H$_6$P$_2$O$_5$Cl$_2$ (P1) / r2SCAN+D4 / magnetic moment per atom 0.00 μB per atom
BiCuPd$_2$O$_6$ (Cmmm) / r2SCAN+rVV10 / magnetic moment per atom 0.05 μB per atom
Ta$_3$Mo$_2$Ru$_3$B$_2$ (Amm2) / r2SCAN / magnetic moment per atom 0.00 μB per atom
L12 LuPt$_3$ / r2SCAN / magnetic moment per atom 0.00 μB per atom
NaCu$_6$As$_3$ (P31m) / r2SCAN / magnetic moment per atom 0.00 μB per atom
Ta$_3$Ni$_4$Ga$_5$ (P$\bar{4}$3m) / r2SCAN+rVV10 / magnetic moment per atom 0.00 μB per atom
ZrTiSb (I4/mmm) / PBE / magnetic moment per atom 0.00 μB per atom
Sr2NiO3Cl (P4/nmm) / r2SCAN+U (remark: the magnetic order is undecided) / magnetic moment per atom 0.14 μB per atom
Gd$_5$Ga$_3$ (I4/mcm) / r2SCAN / magnetic moment per atom 0.00 μB per atom
Cu$_2$Sb (Fm$\bar{3}$m) / r2SCAN+rVV10 / magnetic moment per atom 0.00 μB per atom
GeSi$_3$As (P$\bar{3}$m1) / r2SCAN+rVV10 / magnetic moment per atom 0.00 μB per atom
YTiTaO$_6$ (Cm) / r2SCAN / magnetic moment per atom 0.00 μB per atom
AgBi$_2$Se$_3$Cl (P2$_1$/m) / PBE / magnetic moment per atom 0.00 μB per atom
RbLu$_2$ScO$_5$ (P3m1) / r2SCAN+rVV10 / magnetic moment per atom 0.00 μB per atom
Li2Ga (Cmcm) / PBE / magnetic moment per atom 0.00 μB per atom
NaThPo$_2$ (Fm$\bar{3}$m) / r2SCAN+rVV10 / magnetic moment per atom 0.23 μB per atom